According to HSE06@PBE, tetragonal zirconium oxysulfide (P4/nmm, No. 129) (+0.75% biaxial strain in the (001) plane) has a calculated band gap Eg of 1.9 eV. According to PBE+D3(BJ), YVSe₂Te₂ (P6̄m2, No. 187) (remark: not the ground state) has a crystal density of 6.045 g/cm^3, a mean nearest-neighbour distance of 2.778 Å, an a of 3.860 Å, a unit-cell parameter c of 11.78 Å and a mean distance between the yttrium site and the 6 closest atoms of 2.822 Å. At the PBEsol level, GaAlS3 (Pmn21) shows a crystal density of 2.876 g/cm^3, a mean nearest-neighbour distance of 2.228 Å, an a of 3.661 Å, a cell parameter along the b axis of 5.368 Å, a unit-cell parameter c of 11.33 Å and a d_avg (S site to first-shell neighbours) of 2.276 Å. According to PBE, cubic calcium fluoride (+2.4% biaxial strain in the (001) plane, other dimensions held) has a calculated band gap Eg of 7.0 eV. When unstrained CaF2 (Fm-3m) is measured, the band gap is 11.8 eV (indirect). According to PBE, HfWSiPd (Pmmm, No. 47) has a calculated band gap Eg of 0.0 eV. According to PBE, FeNiB₂ (Pmc2₁, No. 26) (remark: doubtful) has a mean density of states in a window of roughly ±0.2 eV centred on EF of 0.276 states/eV per atom. At the PET-OMat-S (machine-learned potential) level, DyHf₂Zr (Pmm2, No. 25) shows a ΔHf of 0.1 eV atom⁻¹. At the HSE06 level, FeB₂N₃ (R32, No. 155) (spins ferromagnetic) shows a calculated band gap Eg of 0.7 eV. At the PBE level, Ta₂Te₅ (I4/mmm, No. 139) shows a mean density of states in a window of roughly ±0.2 eV centred on EF of 0.664 states/eV per atom. At the SevenNet-l3i5 (machine-learned potential) level, GeSi₂O₆ (C2, No. 5) (+1% biaxial strain in the (001) plane) shows a strain energy of 0.622 meV/atom and a mean biaxial stress (tension positive) of 0.719 GPa. At the LAK level, Sr₃Zr₂O₇ (I4/mmm, No. 139) shows a reciprocal of the direction-averaged inverse hole effective mass of 1.451 m_0. At the PBEsol level, ReMoO₆ (P4/mmm, No. 123) (+1.6% biaxial strain in the (001) plane) shows an εzz (z normal to the (001) plane) of -0.253 %. At the PET-MAD-S 1.6 (machine-learned potential) level, alpha-sodium molybdate (+1.5% biaxial strain in the (111) plane, other dimensions held) shows a strain energy of 2.286 meV/atom and a mean biaxial stress (tension positive) of 1.791 GPa. According to GLLB-SC, a 2D slab of Sn₂PtS₂Se₄ has a calculated minimum direct energy gap of 1.967 eV. According to PBE, PdNi₃ (Cmmm, No. 65) (+0.5% uniaxial strain along [001]) has a maximum distance from Ni to its first-shell neighbors of 2.633 Å and a ⟨ε⊥⟩ of -0.161 %. At the PBE level, Ag₉NiSn₃ (P31m, No. 157) shows a largest atomic spin magnetic moment of 0.000 μ_B.